Relaxed structures from a DFT study of the solute Mn on the (0001) surface of Ru (P63/mmc); unreconstructed, on the vicinal (01-19) surface with terraces 10.5 Å wide on average, between A and B steps in turn, one Mn per 8.1 Å of step

They can include metastable forms, forms that only their symmetry keeps from distorting, and reference structures, such as a clean host or a free molecule. Many lattices were held, and may come from another functional.

A slab (1 Mn and 138 Ru atoms, net moment 2.8 μB), relaxed in PBEsol with the first 69 atoms held:
139
Lattice="8.0601 0 0 4.0301 21.3647 0 0 0 24.2" pbc="T T F"
Ru 2.687 12.112 5.488
Ru 5.373 12.112 5.488
Ru 8.06 12.112 5.488
Ru 1.343 1.81 5.565
Ru 4.03 1.81 5.565
Ru 6.717 1.81 5.565
Ru 4.03 14.392 5.949
Ru 6.717 14.392 5.949
Ru 9.403 14.392 5.949
Ru 2.687 4.09 6.026
Ru 5.373 4.09 6.026
Ru 8.06 4.09 6.026
Ru 5.373 16.673 6.41
Ru 8.06 16.673 6.41
Ru 10.747 16.673 6.41
Ru 1.343 6.371 6.487
Ru 4.03 6.371 6.487
Ru 6.717 6.371 6.487
Ru 2.687 8.651 6.949
Ru 5.373 8.651 6.949
Ru 8.06 8.651 6.949
Ru 4.03 18.954 6.872
Ru 6.717 18.954 6.872
Ru 9.403 18.954 6.872
Ru 5.373 21.234 7.333
Ru 8.06 21.234 7.333
Ru 10.747 21.234 7.333
Ru 4.03 10.932 7.41
Ru 6.717 10.932 7.41
Ru 9.403 10.932 7.41
Ru 2.687 2.15 7.794
Ru 5.373 2.15 7.794
Ru 8.06 2.15 7.794
Ru 2.687 13.213 7.871
Ru 5.373 13.213 7.871
Ru 8.06 13.213 7.871
Ru 1.343 4.431 8.255
Ru 4.03 4.431 8.255
Ru 6.717 4.431 8.255
Ru 4.03 15.493 8.332
Ru 6.717 15.493 8.332
Ru 9.403 15.493 8.332
Ru 2.687 6.711 8.717
Ru 5.373 6.711 8.717
Ru 8.06 6.711 8.717
Ru 5.373 17.774 8.793
Ru 8.06 17.774 8.793
Ru 10.747 17.774 8.793
Ru 4.03 8.992 9.178
Ru 6.717 8.992 9.178
Ru 9.403 8.992 9.178
Ru 4.03 20.054 9.255
Ru 6.717 20.054 9.255
Ru 9.403 20.054 9.255
Ru 2.687 11.272 9.639
Ru 5.373 11.272 9.639
Ru 8.06 11.272 9.639
Ru 1.343 0.97 9.716
Ru 4.03 0.97 9.716
Ru 6.717 0.97 9.716
Ru 4.03 13.553 10.1
Ru 6.717 13.553 10.1
Ru 9.403 13.553 10.1
Ru 2.687 3.251 10.177
Ru 5.373 3.251 10.177
Ru 8.06 3.251 10.177
Ru 5.373 15.834 10.562
Ru 8.06 15.834 10.562
Ru 10.747 15.834 10.562
Ru 1.343 5.532 10.637
Ru 4.03 5.532 10.639
Ru 6.717 5.532 10.639
Ru 4.03 18.118 11.014
Ru 6.717 18.118 11.014
Ru 9.403 18.122 11.016
Ru 2.686 7.82 11.093
Ru 5.373 7.822 11.092
Ru 8.061 7.82 11.093
Ru 5.373 20.419 11.482
Ru 8.06 20.408 11.486
Ru 10.747 20.408 11.486
Ru 4.029 10.115 11.558
Ru 6.718 10.115 11.558
Ru 9.403 10.117 11.559
Ru 2.681 1.323 11.959
Ru 5.373 1.317 11.971
Ru 8.065 1.323 11.959
Ru 2.687 12.381 12.036
Ru 5.373 12.379 12.036
Ru 8.06 12.381 12.036
Ru 1.343 3.591 12.431
Ru 4.025 3.586 12.423
Ru 6.722 3.586 12.423
Ru 4.031 14.655 12.513
Ru 6.716 14.655 12.513
Ru 9.403 14.655 12.512
Ru 2.685 5.868 12.879
Ru 5.373 5.864 12.877
Ru 8.062 5.868 12.879
Ru 5.373 16.922 12.946
Ru 8.06 16.929 12.951
Ru 10.747 16.929 12.951
Ru 4.031 8.141 13.321
Ru 6.716 8.141 13.321
Ru 9.403 8.142 13.324
Ru 4.031 19.217 13.4
Ru 6.715 19.217 13.4
Ru 9.403 19.213 13.41
Ru 2.687 10.467 13.822
Ru 5.373 10.465 13.823
Ru 8.06 10.467 13.822
Ru 1.343 0.159 13.865
Ru 3.989 0.15 13.881
Ru 6.758 0.15 13.881
Ru 4.028 12.736 14.204
Ru 6.719 12.736 14.204
Ru 9.403 12.739 14.204
Ru 2.679 2.436 14.278
Ru 8.068 2.436 14.278
Ru 5.373 2.463 14.311
Ru 1.343 4.7 14.729
Ru 4.033 4.686 14.728
Ru 6.714 4.686 14.728
Ru 5.373 15.003 14.651
Ru 8.061 14.993 14.651
Ru 10.746 14.993 14.651
Ru 4.04 17.301 15.103
Ru 6.707 17.301 15.103
Ru 9.403 17.308 15.107
Ru 2.685 7.018 15.165
Ru 5.373 7.011 15.16
Ru 8.062 7.018 15.165
Ru 5.373 19.461 15.507
Ru 8.072 19.484 15.52
Ru 10.735 19.484 15.52
Ru 4.031 9.169 15.583
Ru 6.716 9.169 15.583
Ru 9.403 9.171 15.586
Mn 5.373 0.373 15.904

A slab (1 Mn and 138 Ru atoms, net moment 3.7 μB), relaxed in PBEsol with the first 69 atoms held:
139
Lattice="8.0601 0 0 4.0301 21.3647 0 0 0 24.2" pbc="T T F"
Ru 2.687 12.112 5.488
Ru 5.373 12.112 5.488
Ru 8.06 12.112 5.488
Ru 1.343 1.81 5.565
Ru 4.03 1.81 5.565
Ru 6.717 1.81 5.565
Ru 4.03 14.392 5.949
Ru 6.717 14.392 5.949
Ru 9.403 14.392 5.949
Ru 2.687 4.09 6.026
Ru 5.373 4.09 6.026
Ru 8.06 4.09 6.026
Ru 5.373 16.673 6.41
Ru 8.06 16.673 6.41
Ru 10.747 16.673 6.41
Ru 1.343 6.371 6.487
Ru 4.03 6.371 6.487
Ru 6.717 6.371 6.487
Ru 2.687 8.651 6.949
Ru 5.373 8.651 6.949
Ru 8.06 8.651 6.949
Ru 4.03 18.954 6.872
Ru 6.717 18.954 6.872
Ru 9.403 18.954 6.872
Ru 5.373 21.234 7.333
Ru 8.06 21.234 7.333
Ru 10.747 21.234 7.333
Ru 4.03 10.932 7.41
Ru 6.717 10.932 7.41
Ru 9.403 10.932 7.41
Ru 2.687 2.15 7.794
Ru 5.373 2.15 7.794
Ru 8.06 2.15 7.794
Ru 2.687 13.213 7.871
Ru 5.373 13.213 7.871
Ru 8.06 13.213 7.871
Ru 1.343 4.431 8.255
Ru 4.03 4.431 8.255
Ru 6.717 4.431 8.255
Ru 4.03 15.493 8.332
Ru 6.717 15.493 8.332
Ru 9.403 15.493 8.332
Ru 2.687 6.711 8.717
Ru 5.373 6.711 8.717
Ru 8.06 6.711 8.717
Ru 5.373 17.774 8.793
Ru 8.06 17.774 8.793
Ru 10.747 17.774 8.793
Ru 4.03 8.992 9.178
Ru 6.717 8.992 9.178
Ru 9.403 8.992 9.178
Ru 4.03 20.054 9.255
Ru 6.717 20.054 9.255
Ru 9.403 20.054 9.255
Ru 2.687 11.272 9.639
Ru 5.373 11.272 9.639
Ru 8.06 11.272 9.639
Ru 1.343 0.97 9.716
Ru 4.03 0.97 9.716
Ru 6.717 0.97 9.716
Ru 4.03 13.553 10.1
Ru 6.717 13.553 10.1
Ru 9.403 13.553 10.1
Ru 2.687 3.251 10.177
Ru 5.373 3.251 10.177
Ru 8.06 3.251 10.177
Ru 5.373 15.834 10.562
Ru 8.06 15.834 10.562
Ru 10.747 15.834 10.562
Ru 1.343 5.529 10.643
Ru 4.031 5.529 10.643
Ru 6.717 5.526 10.634
Ru 4.029 18.119 11.009
Ru 6.717 18.119 11.01
Ru 9.404 18.119 11.009
Ru 2.687 7.82 11.097
Ru 5.372 7.825 11.091
Ru 8.062 7.825 11.091
Ru 5.373 20.412 11.498
Ru 8.061 20.412 11.498
Ru 10.747 20.412 11.5
Ru 4.03 10.114 11.559
Ru 6.717 10.117 11.558
Ru 9.404 10.114 11.559
Ru 2.687 1.303 11.937
Ru 5.372 1.308 11.971
Ru 8.061 1.308 11.971
Ru 2.687 12.381 12.035
Ru 5.372 12.379 12.035
Ru 8.061 12.379 12.035
Ru 1.343 3.585 12.419
Ru 4.031 3.585 12.419
Ru 6.717 3.583 12.431
Ru 4.03 14.652 12.513
Ru 6.717 14.653 12.512
Ru 9.404 14.652 12.513
Ru 2.687 5.867 12.87
Ru 5.383 5.876 12.858
Ru 8.051 5.876 12.858
Ru 5.373 16.924 12.942
Ru 8.06 16.924 12.942
Ru 10.747 16.925 12.944
Ru 4.033 8.141 13.325
Ru 6.717 8.147 13.323
Ru 9.401 8.141 13.325
Ru 4.032 19.208 13.395
Ru 6.717 19.211 13.398
Ru 9.402 19.208 13.395
Ru 2.687 10.467 13.825
Ru 5.371 10.466 13.831
Ru 8.063 10.466 13.831
Ru 1.345 0.16 13.883
Ru 4.028 0.16 13.883
Ru 6.717 0.161 13.888
Ru 4.031 12.738 14.204
Ru 6.717 12.738 14.202
Ru 9.402 12.738 14.204
Ru 2.687 2.39 14.279
Ru 5.374 2.425 14.281
Ru 8.059 2.425 14.281
Ru 5.375 14.993 14.648
Ru 8.059 14.993 14.648
Ru 1.316 4.703 14.746
Ru 4.057 4.703 14.746
Ru 6.717 4.687 14.721
Ru 10.747 14.994 14.651
Ru 4.03 17.305 15.098
Ru 6.717 17.306 15.097
Ru 9.404 17.305 15.098
Ru 2.687 6.999 15.168
Ru 5.368 7.012 15.16
Ru 8.065 7.012 15.16
Ru 5.372 19.46 15.499
Ru 8.061 19.46 15.499
Ru 10.747 19.464 15.496
Ru 4.029 9.165 15.586
Ru 6.717 9.172 15.586
Ru 9.405 9.165 15.586
Mn 2.687 3.558 16.51

A slab (1 Mn and 138 Ru atoms, net moment 3.5 μB), relaxed in PBEsol with the first 69 atoms held:
139
Lattice="8.0601 0 0 4.0301 21.3647 0 0 0 24.2" pbc="T T F"
Ru 2.687 12.112 5.488
Ru 5.373 12.112 5.488
Ru 8.06 12.112 5.488
Ru 1.343 1.81 5.565
Ru 4.03 1.81 5.565
Ru 6.717 1.81 5.565
Ru 4.03 14.392 5.949
Ru 6.717 14.392 5.949
Ru 9.403 14.392 5.949
Ru 2.687 4.09 6.026
Ru 5.373 4.09 6.026
Ru 8.06 4.09 6.026
Ru 5.373 16.673 6.41
Ru 8.06 16.673 6.41
Ru 10.747 16.673 6.41
Ru 1.343 6.371 6.487
Ru 4.03 6.371 6.487
Ru 6.717 6.371 6.487
Ru 2.687 8.651 6.949
Ru 5.373 8.651 6.949
Ru 8.06 8.651 6.949
Ru 4.03 18.954 6.872
Ru 6.717 18.954 6.872
Ru 9.403 18.954 6.872
Ru 5.373 21.234 7.333
Ru 8.06 21.234 7.333
Ru 10.747 21.234 7.333
Ru 4.03 10.932 7.41
Ru 6.717 10.932 7.41
Ru 9.403 10.932 7.41
Ru 2.687 2.15 7.794
Ru 5.373 2.15 7.794
Ru 8.06 2.15 7.794
Ru 2.687 13.213 7.871
Ru 5.373 13.213 7.871
Ru 8.06 13.213 7.871
Ru 1.343 4.431 8.255
Ru 4.03 4.431 8.255
Ru 6.717 4.431 8.255
Ru 4.03 15.493 8.332
Ru 6.717 15.493 8.332
Ru 9.403 15.493 8.332
Ru 2.687 6.711 8.717
Ru 5.373 6.711 8.717
Ru 8.06 6.711 8.717
Ru 5.373 17.774 8.793
Ru 8.06 17.774 8.793
Ru 10.747 17.774 8.793
Ru 4.03 8.992 9.178
Ru 6.717 8.992 9.178
Ru 9.403 8.992 9.178
Ru 4.03 20.054 9.255
Ru 6.717 20.054 9.255
Ru 9.403 20.054 9.255
Ru 2.687 11.272 9.639
Ru 5.373 11.272 9.639
Ru 8.06 11.272 9.639
Ru 1.343 0.97 9.716
Ru 4.03 0.97 9.716
Ru 6.717 0.97 9.716
Ru 4.03 13.553 10.1
Ru 6.717 13.553 10.1
Ru 9.403 13.553 10.1
Ru 2.687 3.251 10.177
Ru 5.373 3.251 10.177
Ru 8.06 3.251 10.177
Ru 5.373 15.834 10.562
Ru 8.06 15.834 10.562
Ru 10.747 15.834 10.562
Ru 1.343 5.531 10.636
Ru 4.029 5.53 10.636
Ru 6.717 5.53 10.636
Ru 4.029 18.121 11.01
Ru 6.717 18.121 11.01
Ru 9.403 18.123 11.008
Ru 2.686 7.819 11.093
Ru 5.373 7.821 11.092
Ru 8.061 7.819 11.093
Ru 5.373 20.415 11.494
Ru 8.058 20.416 11.495
Ru 10.749 20.416 11.495
Ru 4.03 10.111 11.56
Ru 6.717 10.111 11.56
Ru 9.403 10.116 11.558
Ru 2.686 1.311 11.968
Ru 5.373 1.31 11.967
Ru 8.061 1.311 11.968
Ru 2.698 12.38 12.03
Ru 5.373 12.374 12.047
Ru 8.049 12.38 12.03
Ru 1.343 3.586 12.426
Ru 4.029 3.586 12.426
Ru 6.718 3.586 12.426
Ru 4.034 14.649 12.501
Ru 6.713 14.649 12.501
Ru 9.403 14.649 12.521
Ru 2.686 5.863 12.876
Ru 5.373 5.863 12.875
Ru 8.06 5.863 12.876
Ru 5.373 16.927 12.935
Ru 8.063 16.939 12.934
Ru 10.744 16.939 12.934
Ru 4.034 8.134 13.317
Ru 6.713 8.134 13.317
Ru 9.403 8.141 13.322
Ru 4.033 19.216 13.397
Ru 6.714 19.216 13.397
Ru 9.403 19.217 13.402
Ru 2.687 10.467 13.822
Ru 5.373 10.463 13.824
Ru 8.059 10.467 13.822
Ru 1.343 0.165 13.888
Ru 4.031 0.158 13.883
Ru 6.716 0.158 13.883
Ru 4.04 12.735 14.214
Ru 6.707 12.735 14.214
Ru 9.403 12.668 14.213
Ru 2.685 2.429 14.272
Ru 5.373 2.43 14.271
Ru 8.062 2.429 14.272
Ru 5.373 14.999 14.647
Ru 1.343 4.693 14.726
Ru 4.031 4.69 14.726
Ru 6.716 4.69 14.726
Ru 8.018 15.03 14.674
Ru 10.789 15.03 14.674
Ru 4.029 17.305 15.093
Ru 6.718 17.305 15.093
Ru 9.403 17.317 15.105
Ru 2.685 7.013 15.162
Ru 5.373 7.008 15.162
Ru 8.062 7.013 15.162
Ru 5.373 19.474 15.501
Ru 8.054 19.467 15.502
Ru 10.753 19.467 15.502
Ru 4.031 9.166 15.58
Ru 6.716 9.166 15.58
Ru 9.403 9.174 15.587
Mn 9.403 13.876 16.355
